Calculations on TaNb4C5 (R-3m) with r2SCAN+SOC yield a density of states within about 0.4 eV of the Fermi level of 0.345 states/eV per atom. Calculations on nickel metasilicate (C2/c) with HSE06 yield a computed widest gap near the Fermi level of 4.744 eV, a computed gap between filled and empty levels of 4.744 eV and a largest spin moment on one atom of 1.770 μB. With r2SCAN+rVV10, we obtain for a substitutional Cs impurity at the K site (Cs_K) in K₂H₂FeOF₅ (C2/c) (site fraction 1/8) a substitution energy of 0.07 eV. Calculations on neutral In on the Se site (In_Se) (next to 3 In) in InGaSSe (R3m) (32 atoms per supercell) with rVV10 yield a computed gap between filled and empty levels of 0.000 eV. With r2SCAN, we obtain for a neutral S monovacancy (V_S) in Hf₆NS (P-31c) (32 atoms per supercell) a density of states within about 0.4 eV of the Fermi level of 0.531 states/eV per atom. With EV93, we obtain for a (110)-oriented slab of Ru₃PtGeSi₃ (thickness t ≈ 11 Å) a computed band gap of 0.00 eV. Calculations on a neutral S monovacancy (V_S) (site 2 of 3) in TiMn₂S₆ (P-3m1) (supercell size: 36 atoms, reference: pure elements) with rVV10 yield a formation energy of 1.82 eV. Calculations on a (010)-oriented Y₂ScGaN₄ surface (C2/m) (thickness t = 8.1 Å) with r2SCAN+D3(BJ) yield a surface energy of 2.56 J/m2.